Simulation summary

trigonal GaO3Si(10-11) surface in P-31m, #162, t_film = 10.1 Å / vdW-DF2 / electron affinity 4.13 eV
LaHCl2 in R3m, sheet, 3 layers / r2SCAN+D3(BJ)-ATM+SOC (remark: doubtful) / electron affinity 3.28 eV
monoclinic BaO5Se2 in C2/c, #15, two-dimensional structure, 1-layer-thick film / r2SCAN+rVV10 / electron affinity 2.78 eV
orthorhombic AsPSr2Zn(100) surface in Cmc21, #36, t_film = 8.4 Å / GAM / electron affinity 2.62 eV